SrCa<sub>2</sub>Zn<sub>9</sub> [No. 12], substitutional Ta on the Ca site, substitution level 1/6 by PBEsol -> near-Fermi-level density of states (DOS, window half-width ≈ 0.4 eV) 0.475 states/eV per atom
TaNb<sub>11</sub> [No. 71] by HSE06 -> near-Fermi-level density of states (DOS, window half-width ≈ 0.4 eV) 1.199 states/eV per atom
BaMgSe2O8 [R-3] by r2SCAN -> effective mass of electrons 0.55 mₑ
Au<sub>7</sub>Al<sub>5</sub> [No. 12], substitutional Pd on the Au site (next to 4 Al and 9 Au), substitution level 1/21 by LDA -> near-Fermi-level density of states (DOS, window half-width ≈ 0.4 eV) 0.267 states/eV per atom
ordered Mg<sub>0.4</sub>Cd<sub>0.6</sub>S [No. 44], (100) slab, 8.1-Å-thick slab by HSE06 -> computed E<sub>g</sub>^dir 3.284 eV
MoVS<sub>2</sub>Se<sub>2</sub> [No. 187] by r²SCAN+D3(BJ) -> near-Fermi-level density of states (DOS, window half-width ≈ 0.4 eV) 0.310 states/eV per atom, spin polarisation near the Fermi level -25.57 %, largest atomic spin magnetic moment 1.034 μ_B
ordered AgZnAl<sub>0.5</sub>Ga<sub>0.5</sub>Se<sub>3</sub> [No. 1] by BEEF-vdW -> volume 25.5 Å³ per atom
Ta<sub>2</sub>O<sub>5</sub> [No. 65] by DD-r²SCANH -> computed largest energy gap near the Fermi level 4.343 eV, computed HOMO-LUMO energy gap ΔE<sub>HL</sub> 4.343 eV; vs experiment: Ta2O5 (phase not stated): band gap = 3.9 eV
Mn<sub>6</sub>CoPt [No. 123], neutral Pt on the Co site, 32-atom supercell, elemental reference states by MACE-MPA-0 (machine-learned potential) -> formation energy E<sub>f</sub> -0.31 eV
La<sub>3</sub>FeGa<sub>3</sub>Ge<sub>2</sub> [No. 157], neutral Ga on the Ge site, 27-atom supercell, elemental reference states by HSE06 (remark: doubtful: it includes the strain energy of another functional's geometry) -> formation energy E<sub>f</sub> 0.75 eV
Ti5Ru4Zn [P4/mmm], neutral Ru vacancy (site 2 of 2), 40-atom cell, from the pure elements by r2SCAN -> formation energy E<sub>f</sub> 3.22 eV
Pb4SSe2Te [P4/mmm], (110) surface, 9.2 Å film by r2SCAN -> computed energy gap 0.73 eV